PBEsol on HSE06 geometries run on cubic GaP, (S_P–S_P) defect complex, charge +1, spin 1/2, about C2v symmetry, nucleus: P with 4 Ga at 2.32 to 2.36 Å, 6.0 Å from the atom with the most spin, mean of 2 alike (remark: this charge is never the stable one; the isotropic part lacks core polarization; in a test radical the isotropic part was over 25% off the all-electron value) finished: isotropic component of the phosphorus-31 hyperfine tensor = 65.5 MHz, dipolar ³¹P hyperfine coupling T (A∥ = A_iso + 2T) = 2.57 MHz